Crystal & Case & Theory & Remark & Result \\
\hline
reaction Ni(CH2CHCH2)(Cp)* → Ni(cyclo[CCHCHCHCH])(CH2CHCH2)* + H* on Ni/Si-terminated NiSi(111) precovered with 2.6 N(CH3)2 per nm² & A = 1.16 nm² & harmonic transition-state theory on RPBE//rev-vdW-DF2 & the layer rearranges into a higher form than its reference, and a lower one may exist; the barrier may be too high, as the path starts above the reactants' lowest state; may be too fast, as any rise to the separated fragments isn't counted; the reactant is unbound in this method, so this means little & log10 k_f(200 °C) in s⁻¹ -0.7; log10 k_f(300 °C) in s⁻¹ 1.6; log10 k_f(400 °C) in s⁻¹ 3.2 \\
Ga-substituted ZnO in the rocksalt structure (cation-site occupancy: 4.17% Ga, 2.08% compensating vacancies) & zero pressure, one Zn45Ga2O48 SQS & r²SCAN+rVV10 & - & effective coordination number of zinc 5.9; mean bond distance of Zn to its bonded neighbours 2.123 Å; effective coordination number of gallium 5.9; mean bond distance of Ga to its bonded neighbours 2.004 Å; effective coordination number of oxygen 5.8; mean bond distance of O to its bonded neighbours 2.117 Å \\